Cr3 Se8 [No. 148] was studied in PBEsol+DMFT, where its long-time d-shell moment in the paramagnet (maximum over sites) equals 3.034 μ_B and its highest instantaneous on-site magnetic moment of the d electrons equals 3.302 μ_B.